First-principles data

r²SCAN run on ordered Hf₀.₅Zr₂.₅N₂ [No. 12] finished: net spin moment = 0.00 Bohr magnetons per atom
r²SCAN run on Cu₆Pd [No. 166], (11-20) face finished: surface formation energy = 1.57 J/m²
r²SCAN run on AlHf₂Zr [No. 194] finished: heat of formation = -0.07 eV per atom
HSE run on BiIn₂Te₄ [No. 87] finished: computed direct band gap = 1.27 eV